At the r2SCAN meta-GGA level, the (111) face of half-Heusler ScPdSb (outermost layer Sc, subsurface Pd, from the bulk band edges) shows a VBM depth below vacuum of 3.3 eV.

According to r2SCAN meta-GGA, a neutral vacant W site (Va_W) in hP12-tungsten diboride [P63/mmc] (W-rich) has a ΔE_f without atomic relaxation of 1.88 eV and a change in total magnetic moment of 0.0 μB.

According to r2SCAN meta-GGA, the (100) face of BaCuScSeS2 [Cmcm] (outermost layer BaCuScSeS2, subsurface BaCuScSeS2) has a surface energy γ of 0.7 J m⁻².

According to r2SCAN meta-GGA, the (101) face of EuRh2P2 [I4/mmm] (outermost layer a half layer of Eu, subsurface Rh) has a surface energy γ of 1.2 J m⁻².